Computed values

vdW-DF-cx run on Pd6ScMg (No. 123), neutral Mg-on-Pd antisite defect (next to 8 Pd and 4 Sc), 32-atom supercell, referenced to the pure elements (remark: doubtful: it includes the strain energy of another functional's geometry) finished: defect formation enthalpy ΔHf = -0.45 eV
DFT (r2SCAN) run on In2Cu9Mg (No. 12), neutral interstitial C, 36-atom supercell, referenced to the pure elements finished: defect formation enthalpy ΔHf = 2.31 eV
rMS-RPBEl run on VWIr2 (P4/mmm), neutral H interstitial, 32-atom cell, from the pure elements (remark: doubtful: it includes the strain energy of another functional's geometry) finished: defect formation enthalpy ΔHf = 0.36 eV
PET-MAD-S 1.6 (machine-learned potential) run on InPtF6 (No. 2), neutral Pt vacancy defect, 32-atom supercell, referenced to the pure elements finished: defect formation enthalpy ΔHf = -0.18 eV
DFT-PBEsol run on SnGeSi4N8 (No. 6), neutral Si vacancy defect (site 1 of 4), 28-atom supercell, referenced to the pure elements (remark: doubtful: the cell, or its vacuum, may be too small for this result) finished: defect formation enthalpy ΔHf = 9.50 eV
MACE-MPA-0 (machine-learned potential) run on InPd14Zr (No. 123), neutral Pd vacancy defect (site 5 of 5), 32-atom supercell, referenced to the pure elements finished: defect formation enthalpy ΔHf = 1.41 eV
PET-OMat-S (machine-learned potential) run on Ba2P7I (P21/m), neutral P vacancy (site 5 of 5), 40-atom cell, from the pure elements finished: defect formation enthalpy ΔHf = 1.84 eV
DFT (r2SCAN) run on SnSi3C2Ge2 (No. 156), neutral C vacancy defect (site 1 of 4), 48-atom supercell, referenced to the pure elements finished: defect formation enthalpy ΔHf = 0.65 eV
PET-OMat-S (machine-learned potential) run on CdMgSTe (No. 25), neutral S-on-Te antisite defect, 32-atom supercell, referenced to the pure elements finished: defect formation enthalpy ΔHf = -0.71 eV
r²SCAN+SOC run on Zr4GaGeC2 (P-6m2), neutral C vacancy, 32-atom cell, from the pure elements (remark: doubtful: it includes the strain energy of another functional's geometry) finished: defect formation enthalpy ΔHf = 3.43 eV
DFT (r2SCAN) run on Sn2Al3CoZr3 (No. 157), neutral Al vacancy defect, 27-atom supercell, referenced to the pure elements finished: defect formation enthalpy ΔHf = 2.02 eV
DFT (r2SCAN) run on Bi3Pd2Ba (No. 166), neutral interstitial H, 24-atom supercell, referenced to the pure elements finished: defect formation enthalpy ΔHf = 1.44 eV